{"formula": "phosphosilicate glass (PSG) with P:Si = 1:8 (Si32P4O74 model)", "case": "reaction P-O + H2 → P-H + H-O of one molecule with one P-O bond, one representative 1.55 Å P–O bond in a 145° P–O–Si linkage, with 4 O ligands on the attacked P and 1 P and 1 Si on the leaving O", "xc": "r2SCAN+rVV10", "remark": "not checked against measurements; the glass is a bond-switching model", "energy of the pre-reaction complex relative to the gas-phase molecule and the bare glass [eV]": 0.16}